{"compound": "NbTa₃O₁₀", "space_group": "No. 8", "system": "+1.6% biaxial strain in the (001) plane", "method": "r2SCAN", "remark": "doubtful", "electron effective mass [mₑ]": 0.47}
{"compound": "SnAg", "space_group": "No. 99", "method": "PET-MAD-S 1.6 (machine-learned potential)", "ΔEf [eV/atom]": 0.13}
{"compound": "In₂BaO₄", "space_group": "No. 139", "method": "PBEsol+D3(BJ)", "single-crystal elastic constant C13 [GPa]": 86.04, "single-crystal elastic constant C33 [GPa]": 265.8, "single-crystal elastic constant C44 [GPa]": 33.17, "Poisson's ratio (Hill)": 0.322, "longitudinal sound velocity vl (polycrystalline) [km s⁻¹]": 5.098, "transverse elastic wave velocity in the polycrystal [km s⁻¹]": 2.614}
{"compound": "Zn₄SiGe₃O₁₂", "space_group": "No. 8", "system": "+3% biaxial strain in the (010) plane, other dimensions held", "method": "GW (G0W0 from PBEsol)", "calculated energy gap [eV]": 5.20}
{"compound": "Ba3PbS4", "space_group": "P4/mmm", "method": "PBEsol", "electron effective mass [mₑ]": 0.24}
{"compound": "Pt₂IrGe₄", "space_group": "No. 12", "method": "PBEsol", "electronic density of states near the Fermi level (within about 0.2 eV) [states/eV per atom]": 0.257}
{"compound": "PdK₂H₆", "space_group": "No. 225", "method": "PET-MAD-S 1.6 (machine-learned potential)", "Voigt–Reuss–Hill shear modulus [GPa]": 12.14, "isotropic Young's modulus in the Voigt–Reuss–Hill (VRH) scheme [GPa]": 29.71, "single-crystal elastic constant C11 [GPa]": 34.29, "single-crystal elastic constant C12 [GPa]": 9.73, "single-crystal elastic constant C44 [GPa]": 12.05, "Poisson's ratio (Hill)": 0.224}
{"compound": "AlGaIn₂N₄", "space_group": "No. 38", "system": "+0.5% uniaxial strain along [100]", "method": "HSE06", "calculated energy gap [eV]": 1.89}
{"compound": "CS₂", "space_group": "No. 60", "system": "at 6 GPa", "method": "HSE06+D3(BJ)", "harmonic mean of the directional hole effective masses [mₑ]": 0.590}
{"compound": "Mn4Co3Ni", "space_group": "Amm2", "method": "HSE06", "remark": "doubtful: a missing or small moment may come from starting with too little spin, or none", "average volume per atom [Å³ per atom]": 10.0}
{"compound": "AlIn3Se4", "space_group": "Cm", "system": "P1 order with 0% unlike pairs", "method": "r2SCAN+D3(BJ)", "ΔEf [eV/atom]": -0.69}
{"compound": "Ga₃Al₅Sb₄As₄", "space_group": "No. 8", "method": "PET-MAD-S 1.6 (machine-learned potential)", "bulk modulus K [GPa]": 58}